r2SCAN gives RhMg₃Y (space group P2₁/m) (remark: metallic, and in good metals electrons carry most of the heat) a Pugh's ratio B/G of 2.68, a P-wave velocity VP of 4.56 km/s, a vt of 2.28 km/s, an average acoustic velocity of 2.55 km/s, a ΘD of 272 K and a κL,min of 0.65 W/mK.
r2SCAN predicts that AgPtPdY (space group Pmmm) has an optical dielectric constant (real part, 633 nm) of 1.1 and an Im(ε) at 633 nm of 26.
r2SCAN shifted to the HSE06 gap predicts that ZnBaF₆ (space group R3̄m) has an ordinary refractive index at 589 nm of 2.77 and a refractive index at 589 nm for light polarized along c of 3.11.
r2SCAN gives Sn₂Cu₂La (space group P4/nmm) a mean atoms-in-molecules (AIM) basin volume for La of 23.5 Å³, a mean atoms-in-molecules (AIM) basin volume for Cu of 16.9 Å³ and a mean atoms-in-molecules (AIM) basin volume for Sn of 25.0 Å³.
r2SCAN gives TiNiIn (space group P63/mmc) a shortest Ti–Ni distance of 2.52 Å and a smallest indium–indium separation d_min of 2.84 Å.
r2SCAN predicts that OsGdEu₂O₆ (space group R3̄) has an unsigned on-site spin magnetic moment (Eu, w/ SOC) of 6.45 μB, an unsigned on-site spin magnetic moment (Gd, w/ SOC) of 6.80 μB, an unsigned on-site spin magnetic moment (Os, w/ SOC) of 1.10 μB and a net μ_spin (SOC) of 18.01 μB per formula unit.
r2SCAN predicts that SrCaAu2Al2 (space group P-3m1) has a fraction of daylight transmitted by a 10-nm-thick film of 41 %, a hyperbolic window width of 0.23 eV and a mean imaginary part of the interband dielectric function from 800 to 2500 nm of 27.
r2SCAN predicts that natrite (soda ash) has a VB1–VB2 splitting of 0.03 eV.
r2SCAN predicts that Y2Pd21Si6 (space group Fm-3m) has an optical dielectric constant (real part, 633 nm) of -5.3 and an Im(ε) at 633 nm of 20.
r2SCAN predicts that ZrCuKS₃ (space group Cmcm) has a shortest Cu–S distance of 2.28 Å, a shortest Zr–S distance of 2.59 Å and a shortest K–S distance of 3.17 Å.
r2SCAN gives Rb2Na3ReO6 (space group C2/m) a shortest Re–O distance of 1.87 Å, a shortest Na–O distance of 2.37 Å and a shortest Rb–O distance of 2.67 Å.
r2SCAN predicts that Ga₆Co₆Zr (space group Immm) has a DOS at EF of 0.25 per eV per atom.